Computed values

Compound  Space group  Case  lab value  Method  Result
Sb2Se3  Pnma  neutral Sb vacancy (5-fold site), 40-atom cell, Sb-rich  -  PBE+D3(BJ)  formation energy E_f 2.83 eV
sellaite (F2Mg)  -  -  optical gap 11.8 eV (single crystal)  HSE06@PBE  theoretical band-gap energy 9.34 eV